DFT results

r²SCAN+D3(BJ)-ATM run on AlNbO4 in P2/c, no. 13 finished: static dielectric constant = 21.7; vs observed: AlNbO4 (C2/m): static permittivity = 12 (ceramic, at microwave frequency)
r²SCAN+D3(BJ)-ATM run on HfZrSi2O8 in I-4m2 finished: static dielectric constant = 11.9
r²SCAN+D3(BJ)-ATM run on CdSnZn2Te4 in I-4 finished: static dielectric constant = 14.7
r2SCAN run on CaGeTe2 in R-3m, no. 166, at 4 GPa finished: static dielectric constant = 41.5
PBEsol run on ordered CuIn0.5Ga0.5S2 in I-4, no. 82, on the lattice of Cu2InGaSe4 finished: static dielectric constant = 9.4
PBEsol run on LaCoH6 in R-3m, no. 166, -1% biaxial strain in the (0001) plane finished: static dielectric constant = 27.2
r2SCAN run on K2NiF4-type Ca2SiO4 in I4/mmm, no. 139, +2% biaxial strain in the (100) plane, other dimensions held finished: static dielectric constant = 17.5
r2SCAN run on rhombohedral perovskite KNbO3, -2% biaxial strain in the (0001) plane finished: static dielectric constant = 40.8; vs observed: unstrained KNbO3 (Amm2): static permittivity = 700 (293 K, approximate value)
r2SCAN run on CsCl2 in I4/mmm, -1% uniaxial strain along [100] finished: static dielectric constant = 9.2
r2SCAN run on alpha-Si3N4, +2.25% shear strain between [0001] and [11-20] finished: static dielectric constant = 7.7; vs observed: unstrained Si3N4 (α, P31c): static permittivity = 7.68 (CVD, at 35 GHz, density 3.15 g/cm3)
PBEsol run on MgBeZn4S6 in P3m1, no. 156 finished: static dielectric constant = 8.6
r2SCAN run on rhombohedral perovskite BiAlO3 finished: static dielectric constant = 47.3; vs observed: static permittivity = 94.2 (rhombohedral, ceramic, 298 K)
GAM run on ordered BeS0.5Te0.5 in I-42d, no. 122, +3.6% biaxial strain in the (001) plane finished: static dielectric constant = 9.2
PBEsol run on ZnAlAsS in R3m, +2% biaxial strain in the (10-10) plane (remark: doubtful) finished: static dielectric constant = 11.1
r²SCAN+D3(BJ) run on BaMgBiF in P4/nmm, no. 129, +1% biaxial strain in the (001) plane finished: static dielectric constant = 15.3
r2SCAN run on MgIn2SnO6 in R3, no. 146, -0.5% uniaxial strain along [1-100] finished: static dielectric constant = 11.1